Computed values

GW (G₀W₀@PBEsol) predicts that B2 AlRh (Pm3̄m, No. 221) (-2% (110) biaxial strain) has a near-Fermi-level density of states (DOS, window half-width ≈ 0.2 eV) of 0.232 states/eV per atom and an average Fermi velocity of 5.701 10⁵ m/s.
HSE gives AlBNP (Pmm2, No. 25) ((010) biaxial strain, ε∥ = -3%, ε⊥ = 0) a near-Fermi-level density of states (DOS, window half-width ≈ 0.2 eV) of 0.129 states/eV per atom, an E(ε) − E(0) of 24.74 meV atom⁻¹ and an average in-plane stress (σxx + σyy)/2 (tensile > 0) of -12.38 GPa.
GGA-PBEsol gives CaSiZn₂ (R3̄m, No. 166) a near-Fermi-level density of states (DOS, window half-width ≈ 0.2 eV) of 0.444 states/eV per atom, an average Fermi velocity of 6.431 10⁵ m/s, a Voigt–Reuss–Hill shear modulus of 27.30 GPa, a VRH-averaged elastic modulus E of 70.35 GPa, an elastic stiffness c11 of 125.2 GPa and an elastic stiffness c12 of 45.60 GPa.
GGA-PBEsol gives Ag₅Cu (P3̄m1, No. 164) a near-Fermi-level density of states (DOS, window half-width ≈ 0.2 eV) of 0.271 states/eV per atom, a Drude plasma energy ħω_p averaged over directions of 8.952 eV, a basal-plane Drude plasma energy ħω_p of 9.047 eV, a free-carrier plasma energy in the c direction of 8.759 eV, a ⟨ρλ⟩ (orientational average) of 8.206 10⁻¹⁶ Ω m² and a product of resistivity and electron mean free path in the ab plane of 7.991 10⁻¹⁶ Ω m².
r²SCAN gives Hf₂N₃Zr₂ (I4/mmm, No. 139) (cell parameters taken from Hf₂Nb₂N₃) a near-Fermi-level density of states (DOS, window half-width ≈ 0.2 eV) of 0.457 states/eV per atom.
HSE gives PtS₃TeZr (P3m1, No. 156) a near-Fermi-level density of states (DOS, window half-width ≈ 0.2 eV) of 0.151 states/eV per atom.
r²SCAN predicts that BaMgAg2Al2 (P-3m1) has a near-Fermi-level density of states (DOS, window half-width ≈ 0.2 eV) of 0.421 states/eV per atom.
WC gives CaLaCd2 (Fm-3m) a near-Fermi-level density of states (DOS, window half-width ≈ 0.2 eV) of 0.711 states/eV per atom and an average Fermi velocity of 4.645 10⁵ m/s.
HSE gives Zn2C (P63/mmc) a near-Fermi-level density of states (DOS, window half-width ≈ 0.2 eV) of 0.245 states/eV per atom, an elastic stiffness c11 of 180.2 GPa, an elastic stiffness c12 of 20.47 GPa, an elastic stiffness c13 of 6.34 GPa, an elastic stiffness c33 of 56.28 GPa and an elastic stiffness c44 of -12.50 GPa.
GGA-PBEsol predicts that Cu₃P₂Y (P3̄m1, No. 164) has a near-Fermi-level density of states (DOS, window half-width ≈ 0.2 eV) of 0.088 states/eV per atom, an elastic stiffness c11 of 244.7 GPa, an elastic stiffness c12 of 103.5 GPa, an elastic stiffness c13 of 78.90 GPa, an elastic stiffness c33 of 179.2 GPa and an elastic stiffness c44 of 35.28 GPa.
GGA-PBEsol predicts that Mo₂TaW₅ (I4/mmm, No. 139) has a near-Fermi-level density of states (DOS, window half-width ≈ 0.2 eV) of 0.455 states/eV per atom.
r2SCAN-L gives Ag₃O (P3̄1m, No. 162) a near-Fermi-level density of states (DOS, window half-width ≈ 0.2 eV) of 0.158 states/eV per atom.
r²SCAN predicts that MoPdTiZr (F4̄3m, No. 216) has a near-Fermi-level density of states (DOS, window half-width ≈ 0.2 eV) of 0.444 states/eV per atom, an average Fermi velocity of 3.791 10⁵ m/s, a Drude plasma energy ħω_p averaged over directions of 3.349 eV and a ⟨ρλ⟩ (orientational average) of 19.52 10⁻¹⁶ Ω m².
DFT-LDA gives CNVW (Pm, No. 6) a near-Fermi-level density of states (DOS, window half-width ≈ 0.2 eV) of 0.143 states/eV per atom.
SCAN gives HfNb₂ (Cmmm, No. 65) a near-Fermi-level density of states (DOS, window half-width ≈ 0.2 eV) of 1.298 states/eV per atom.
In the lab, unstrained Mn3Si (DO3, Fm-3m) shows an ordered moment of 1.72 μB (for Mn, B site). AM05 predicts that Mn3Si (Fm-3m) (-3.6% uniaxial strain along [001]) has a near-Fermi-level density of states (DOS, window half-width ≈ 0.2 eV) of 1.122 states/eV per atom, an average Fermi velocity of 1.743 10⁵ m/s, a spin polarization near EF of 58.54 %, a max. atomic spin moment ms of 1.944 Bohr magnetons, an E(ε) − E(0) of 8.917 meV atom⁻¹ and a uniaxial stress (+ tensile, − compressive) of -6.836 GPa.